First-principles data

At the PBEsol on HSE06 geometries level, the C–Cl complex (CO–ClO) in m-zirconia (charge -2, spin 1/2, on the O site with 4 Zr at a mean 2.21 Å and the O site with 3 Zr at a mean 2.09 Å, about C1 symmetry, nucleus: Cl with 3 Zr at 2.41 to 2.64 Å, 2 O at 2.63 to 2.69 Å and 1 C at 2.72 Å, part of the defect, 2.41 Å from the atom with the most spin) (remark: the isotropic part lacks core polarization; in a test radical the isotropic part was over 25% off the all-electron value) shows an a_iso(³⁵Cl) of -2.17 MHz and a b(³⁵Cl) (with A∥ = a + 2b) of -0.36 MHz.